DFT results

When SiH3(NMe2) adsorbed on bare β-Si3N4(10-10) (associative (non-dissociative) adsorption at 0.76 nm⁻²) is calculated with r2SCAN+rVV10 (remark: at best metastable, as a reacted form is lower in r2SCAN+rVV10), the surface deformation energy is 0.57 eV, the molecular deformation energy on adsorption is 0.40 eV, the adsorbate-surface interaction energy E_int at the adsorbed geometry is -3.66 eV and the nonlocal dispersion component of E_ads is -0.39 eV.
When H₂O₂ adsorbed on H-terminated Si(110), with one H on each top Si atom (associative (non-dissociative) adsorption at 0.80 nm⁻²) is calculated with r2SCAN+rVV10 (remark: at best metastable, as a reacted form is lower in r2SCAN+rVV10), the surface deformation energy is 0.01 eV, the molecular deformation energy on adsorption is 0.01 eV, the adsorbate-surface interaction energy E_int at the adsorbed geometry is -0.25 eV, the nonlocal dispersion component of E_ads is -0.10 eV, the zero-point energy change upon adsorption (ΔZPE) is 0.03 eV and the harmonic wavenumber of the highest-frequency adsorbate mode is 3678 cm-1.
We ran r2SCAN+rVV10 on ZrCp(NMe2)3 adsorbed on amorphous Al2O3 with 7.2 F per nm² (associative (non-dissociative) adsorption at 0.45 nm⁻²) (remark: one small patch, and a learned potential made the glass; the surface is metastable, as it has a lower form; a bond of the surface opens) and found that its surface deformation energy is 1.49 eV, its molecular deformation energy on adsorption is 0.98 eV, its adsorbate-surface interaction energy E_int at the adsorbed geometry is -4.86 eV and its nonlocal dispersion component of E_ads is -0.72 eV.
We ran r2SCAN+rVV10 on OH on unpassivated, bare Cu(110) (associative (non-dissociative) adsorption at 0.93 nm⁻²) and found that its surface deformation energy is 0.09 eV, its molecular deformation energy on adsorption is 0.00 eV, its adsorbate-surface interaction energy E_int at the adsorbed geometry is -3.56 eV, its nonlocal dispersion component of E_ads is -0.10 eV, its zero-point energy change upon adsorption (ΔZPE) is 0.13 eV and its harmonic wavenumber of the highest-frequency adsorbate mode is 3787 cm-1.
When clean GaP(110) with adsorbed OH (associative (non-dissociative) adsorption at 0.80 nm⁻²) is calculated with r2SCAN+rVV10, the surface deformation energy is 1.17 eV, the molecular deformation energy on adsorption is 0.00 eV, the adsorbate-surface interaction energy E_int at the adsorbed geometry is -3.71 eV, the nonlocal dispersion component of E_ads is -0.08 eV, the zero-point energy change upon adsorption (ΔZPE) is 0.13 eV and the harmonic wavenumber of the highest-frequency adsorbate mode is 3769 cm-1.
When CO2 adsorbed on bare monoclinic HfO2(001) (coverage 0.95 per nm², intact) is calculated with r2SCAN+rVV10 (remark: the surface is metastable, as it has a lower form), the surface deformation energy is 2.30 eV, the molecular deformation energy on adsorption is 2.77 eV, the adsorbate-surface interaction energy E_int at the adsorbed geometry is -7.37 eV, the nonlocal dispersion component of E_ads is -0.29 eV, the zero-point energy change upon adsorption (ΔZPE) is 0.08 eV and the harmonic wavenumber of the highest-frequency adsorbate mode is 1587 cm-1.
We ran r2SCAN+rVV10 on CH4 adsorbed on hydroxylated monoclinic ZrO2(001), with 7.5 bridging OH per nm² (coverage 0.93 per nm², intact) and found that its surface deformation energy is 0.00 eV, its molecular deformation energy on adsorption is 0.00 eV, its adsorbate-surface interaction energy E_int at the adsorbed geometry is -0.23 eV, its nonlocal dispersion component of E_ads is -0.13 eV, its zero-point energy change upon adsorption (ΔZPE) is 0.03 eV and its harmonic wavenumber of the highest-frequency adsorbate mode is 3147 cm-1.
When clean AlN(101̄0) with adsorbed C₂H₆ (associative (non-dissociative) adsorption at 1.08 nm⁻²) is calculated with r2SCAN+rVV10, the surface deformation energy is 0.03 eV, the molecular deformation energy on adsorption is 0.10 eV, the adsorbate-surface interaction energy E_int at the adsorbed geometry is -0.64 eV and the nonlocal dispersion component of E_ads is -0.21 eV.
When clean GaAs(110) with adsorbed MoCl₅ (associative (non-dissociative) adsorption at 0.74 nm⁻²) is calculated with r2SCAN+rVV10 (remark: partly dissociated, with a bond stretched by over 18%), the surface deformation energy is 2.09 eV, the molecular deformation energy on adsorption is 2.48 eV, the adsorbate-surface interaction energy E_int at the adsorbed geometry is -6.71 eV, the nonlocal dispersion component of E_ads is -0.58 eV, the zero-point energy change upon adsorption (ΔZPE) is 0.01 eV and the harmonic wavenumber of the highest-frequency adsorbate mode is 391 cm-1.
We ran r2SCAN+rVV10 on trimethylindium (TMI) on pristine ZrN(100) (associative (non-dissociative) adsorption at 0.73 nm⁻²) (remark: at best metastable, as a reacted form is lower in r2SCAN+rVV10) and found that its surface deformation energy is 0.10 eV, its molecular deformation energy on adsorption is 0.42 eV, its adsorbate-surface interaction energy E_int at the adsorbed geometry is -2.41 eV and its nonlocal dispersion component of E_ads is -0.54 eV.
When iPrOH adsorbed on GaN(0001), with OH on three in four of the top Ga atoms and H2O on the rest (coverage 0.95 per nm², intact) is calculated with r2SCAN+rVV10 (remark: the slab has an unscreened polarization field; the surface is metastable, as it has a lower form), the surface deformation energy is 0.35 eV, the molecular deformation energy on adsorption is 0.06 eV, the adsorbate-surface interaction energy E_int at the adsorbed geometry is -1.32 eV and the nonlocal dispersion component of E_ads is -0.25 eV.
When WCl₅ on unpassivated, bare Ti(0001) (associative (non-dissociative) adsorption at 0.84 nm⁻²) is calculated with r2SCAN+rVV10 (remark: the slab's magnetism is unchecked; the slab's magnetism is probably much exaggerated; at best metastable, as a reacted form is lower in r2SCAN+rVV10), the surface deformation energy is 0.51 eV, the molecular deformation energy on adsorption is 3.34 eV, the adsorbate-surface interaction energy E_int at the adsorbed geometry is -11.87 eV, the nonlocal dispersion component of E_ads is -0.77 eV, the zero-point energy change upon adsorption (ΔZPE) is 0.02 eV and the harmonic wavenumber of the highest-frequency adsorbate mode is 315 cm-1.
When NF3 adsorbed on fluorinated β-Ga2O3(010), with 2.9 terminal F and 8.7 bridging F per nm² (coverage 0.73 per nm², intact) is calculated with r2SCAN+rVV10 (remark: the surface is metastable, as it has a lower form), the surface deformation energy is 0.11 eV, the molecular deformation energy on adsorption is 0.05 eV, the adsorbate-surface interaction energy E_int at the adsorbed geometry is -0.71 eV, the nonlocal dispersion component of E_ads is -0.19 eV, the zero-point energy change upon adsorption (ΔZPE) is 0.06 eV and the harmonic wavenumber of the highest-frequency adsorbate mode is 1099 cm-1.
When clean InAs(110) with adsorbed CF₂ (associative (non-dissociative) adsorption at 0.64 nm⁻²) is calculated with r2SCAN+rVV10 (remark: a bond of the surface opens), the surface deformation energy is 1.17 eV, the molecular deformation energy on adsorption is 0.26 eV, the adsorbate-surface interaction energy E_int at the adsorbed geometry is -2.56 eV, the nonlocal dispersion component of E_ads is -0.16 eV, the zero-point energy change upon adsorption (ΔZPE) is 0.07 eV and the harmonic wavenumber of the highest-frequency adsorbate mode is 1023 cm-1.
We ran r2SCAN+rVV10 on BCl₃/F-terminated TiN(111), the F filling every site of the would-be next N layer (associative (non-dissociative) adsorption at 1.08 nm⁻²) (remark: an idealized termination) and found that its surface deformation energy is 0.00 eV, its molecular deformation energy on adsorption is 0.00 eV, its adsorbate-surface interaction energy E_int at the adsorbed geometry is -0.36 eV, its nonlocal dispersion component of E_ads is -0.28 eV, its zero-point energy change upon adsorption (ΔZPE) is 0.01 eV and its harmonic wavenumber of the highest-frequency adsorbate mode is 947 cm-1.
We ran r2SCAN+rVV10 on CoCp(CO)2 adsorbed on chlorinated rutile TiO2(110), with 2.6 terminal Cl and 2.6 bridging Cl per nm² (coverage 0.87 per nm², intact) and found that its surface deformation energy is 0.17 eV, its molecular deformation energy on adsorption is 0.04 eV, its adsorbate-surface interaction energy E_int at the adsorbed geometry is -1.35 eV and its nonlocal dispersion component of E_ads is -0.50 eV.
We ran r2SCAN+rVV10 on iPrOH adsorbed on bare Pd(111) (coverage 0.95 per nm², intact) and found that its surface deformation energy is 0.01 eV, its molecular deformation energy on adsorption is 0.03 eV, its adsorbate-surface interaction energy E_int at the adsorbed geometry is -0.99 eV and its nonlocal dispersion component of E_ads is -0.40 eV.
We ran r2SCAN+rVV10 on Me2NH/NiO(100) (clean surface) (associative (non-dissociative) adsorption at 0.73 nm⁻²) (remark: no Hubbard U) and found that its surface deformation energy is 0.13 eV, its molecular deformation energy on adsorption is 0.02 eV, its adsorbate-surface interaction energy E_int at the adsorbed geometry is -1.47 eV and its nonlocal dispersion component of E_ads is -0.32 eV.